Ta2WMo6, (100) film, about 12 Å thick (on the ordered crystal's own axes) by rev-vdW-DF2 -> WF 3.78 eV
WO3 (P-421m), Ir substituting for W, 1 in 8 by optB88-vdW (remark: doubtful: the moment doesn't fit the electron count, so bands are partly filled on this k-mesh) -> computed largest Eg near the Fermi energy 0.702 eV, computed E_gap (HOMO-LUMO) 0.000 eV; vs experiment: undoped WO3 (P21/c): band gap 2.8 eV (approximate)
trigonal B1 Ga1 N1 P1 (P3m1, trigonal), (11-20) surface, 4.8 Å film by HSE12s+SOC -> electron affinity χ 3.88 eV
monoclinic titanium manganese sulfide (TiMnS4) (P2/m, monoclinic) by BEEF-vdW -> density of states within about 0.4 eV of the Fermi energy 0.281 states/eV per atom, DOS spin polarization near EF -15.06 %, largest local magnetic moment (spin contribution) 2.838 μ_B